DFT results

HSE06 on r2SCAN geometries run on non-crystalline In-Ga oxide of metal composition In:Ga = 2:1, O atom (bonded to 3 In and 1 Ga; to 2 In and 1 Ga without the defect; 3.25 Å from the defect) at an O vacancy holding one H (charge -1; as H on metal; the missing O was bonded to 2 In and 1 Ga; nearest metals Ga at 1.6 Å, In at 1.9 Å, In at 2.4 Å, In at 3.1 Å and Ga at 3.1 Å) (remark: such values missed their lab check; a learned potential made the glass; metals trap two of the electrons, and in HSE06 such forms are almost never as stable as charge +1) finished: oxygen-17 quadrupolar coupling C_Q = 3.09 MHz
HSE06 on r2SCAN geometries run on non-crystalline In-Ga oxide of metal composition In:Ga = 1:5, O atom (bonded to 3 Ga; 2.69 Å from the defect) at interstitial H (charge -1; as a hydroxyl; nearest metals Ga at 2.2 Å, Ga at 2.3 Å, Ga at 2.3 Å, Ga at 2.6 Å and Ga at 2.7 Å) (remark: such values missed their lab check; a learned potential made the glass; metals trap two of the electrons, and in HSE06 such forms are almost never as stable as charge +1; includes a lasting rearrangement of the glass) finished: oxygen-17 quadrupolar coupling C_Q = 6.04 MHz
HSE06 on r2SCAN geometries run on non-crystalline Ga-Zn oxide of metal composition Ga:Zn = 1:1, O atom (bonded to 2 Ga and 1 Zn; 3.35 Å from the defect) at interstitial H (charge +1; as a hydroxyl; nearest metals Ga at 2.4 Å, Zn at 2.7 Å, Ga at 2.8 Å, Zn at 2.8 Å and Ga at 3.4 Å) (remark: such values missed their lab check; a learned potential made the glass; the sign means little, as η is near 1) finished: oxygen-17 quadrupolar coupling C_Q = -4.57 MHz
HSE06 on r2SCAN geometries run on amorphous Ga-Zn oxide (Ga:Zn = 5:1), O atom (bonded to 1 Ga and 2 Zn; to 1 Ga and 3 Zn without the defect; 3.21 Å from the defect) at an O vacancy (charge +2; the missing O was bonded to 3 Ga; nearest metals Ga at 2.2 Å, Ga at 2.3 Å, Ga at 2.4 Å, Ga at 2.9 Å and Ga at 3.3 Å) (remark: such values missed their lab check; a learned potential made the glass) finished: oxygen-17 quadrupolar coupling C_Q = -4.24 MHz
LAK on r2SCAN geometries run on amorphous In-Ga-Zn oxide (In:Ga:Zn = 1:4:1), O atom (bonded to 2 Ga and 1 Zn; 3.61 Å from the defect) at an O vacancy holding two H (charge 0; as two H on metals; the missing O was bonded to 2 Ga and 1 Zn; nearest metals Ga at 1.8 Å, Ga at 2.4 Å, Zn at 2.6 Å, Ga at 3.0 Å and Ga at 3.6 Å) (remark: such values missed their lab check; a learned potential made the glass; includes a lasting rearrangement of the glass) finished: oxygen-17 quadrupolar coupling C_Q = 5.16 MHz
HSE06 on r2SCAN geometries run on non-crystalline Ga-Zn oxide of metal composition Ga:Zn = 2:1, O atom (bonded to 2 Ga and 1 Zn; 3.73 Å from the defect) at an O vacancy holding two H (charge +2; as one H on metal and a hydroxyl; the missing O was bonded to 2 Ga and 1 Zn; nearest metals Zn at 1.7 Å, Ga at 1.8 Å, Ga at 3.1 Å, Ga at 3.3 Å and Ga at 3.3 Å) (remark: such values missed their lab check; a learned potential made the glass; includes a lasting rearrangement of the glass) finished: oxygen-17 quadrupolar coupling C_Q = 5.19 MHz
r2SCAN with semicore states run on non-crystalline In-Ga oxide of metal composition In:Ga = 1:2, O atom (bonded to 1 In and 3 Ga at 1.93 to 2.15 Å), melt-quench model no. 4, without defects (remark: such values missed their lab check; a learned potential made the glass) finished: oxygen-17 quadrupolar coupling C_Q = 1.69 MHz